DFT results

otherwise H-covered Si (001)-2×1 surface with −3.0% in-plane lattice strain, reaction Cl* + H* → HCl(g) (recombinative desorption) at neighbouring atoms of two dimers in one row (Si-Cl and Si-H), 2.22 nm² cell | r2SCAN+rVV10 (remark: this method missed its lab check on barriers; a state with two lone dangling bonds may have a lower, spin-polarized form; the saddle may be that of another motion) | energy barrier 3.08 eV | reverse barrier from the adsorbed products 0.00 eV | overall activation energy, largest rise from any state to a later one, with desorption included 3.20 eV
a-SiO<sub>2</sub> with a surface OH coverage of 4.1 per nm², reaction OctPO3H2 → C8H18O3P* + H* (by O-H scission, opening one of the surface's Si-O bonds; OctPO3H2 = octylphosphonic acid), 2.90 nm² cell | ωB97M-V//r2SCAN+rVV10 (remark: r2SCAN+rVV10 missed its lab check on barriers; a lower path may exist; one patch of a glass that a learned potential made; the slab has a lower form) | surface reaction barrier starting from the adsorbed state 0.67 eV | ΔE‡ relative to the separated reactants -1.12 eV